First-principles data

According to HSE06 ΔSCF on r2SCAN+rVV10 geometries, a C atom (in C4H10O2Sb; bonded to 2 H, O and C; C-O 1.44 Å, C-C 1.51 Å) of the adsorbed product of the step O-H* + Sb(OEt)3 → O-Sb(OEt)2* + EtOH on α-cristobalite SiO2(101) with 4.9 Q³ silanols/nm² (surface coverage 0.61 nm⁻²) (remark: its lab check passed, but had no case like this; the product may have lower forms; less sure, as electrons probably drifted into a level that the hole pulls down) has a C 1s BE (vs. E_vac of the adsorbate-free surface, one-point calibration to experiment) of 291.99 eV.
According to PBEsol ΔSCF on r2SCAN+rVV10 geometries, a C atom (bonded to 3 H and N; one of 3 alike) of intact adsorbed NMe3 on fluorinated monoclinic HfO2(-111), with 18.3 F per nm² (coverage 0.76 per nm²) (remark: its lab check passed, but had no case like this; the surface is metastable, as it has a lower form; a bond of the surface opens) has a C 1s BE (vs. E_vac of the adsorbate-free surface, one-point calibration to experiment) of 291.97 eV.
According to PBEsol ΔSCF on r2SCAN+rVV10 geometries, a C atom (in C5H5; bonded to H and 2 C, and to Cu of the surface; one of 4 alike) of reacted MgCp2 (split into C5H5Mg (on Cu) and C5H5 (on Cu)) on pristine Cu(100) (surface coverage 0.99 nm⁻²) (remark: its lab check passed, but had no case like this; other products may be lower) has a C 1s binding energy (referenced to the Fermi level, calibrated to one measured line) of 284.21 eV.
At the r2SCAN ΔSCF on r2SCAN+rVV10 geometries level, a C atom (bonded to 3 H and N; C-N 1.45 Å) of intact adsorbed Zr(NEtMe)4 on hydroxyl-covered monoclinic ZrO2(-111) with a bridging OH density of 4.5 × 10¹⁴ cm⁻² (surface coverage 0.75 nm⁻²) (remark: its lab check passed, but had no case like this; a bond of the surface opens) shows a C 1s BE (vs. E_vac of the adsorbate-free surface, one-point calibration to experiment) of 290.43 eV.
At the r2SCAN ΔSCF on r2SCAN+rVV10 geometries level, a C atom (in C3H9Si; bonded to 3 H and Si; C-Si 1.86 Å; one of 2 alike) of reacted SiMe3Cl (split into C3H9Si (on N) and Cl (on Si)) on beta-Si3N4 (10-10) (clean surface) (surface coverage 0.76 nm⁻²) (remark: its lab check passed, but had no case like this; other products may be lower) shows a C 1s BE (vs. E_vac of the adsorbate-free surface, one-point calibration to experiment) of 288.93 eV.